| compound | functional | remark | migration barrier of the interstitial B (along [001]) [eV] | migration barrier of the interstitial B (along [3-50]) [eV] |
|---|---|---|---|---|
| B diffusion along the Σ17 (530)[001] symmetric tilt grain boundary in bcc W | RPBE | the same calculation in r2SCAN missed its lab check | 2.55 | 2.80 |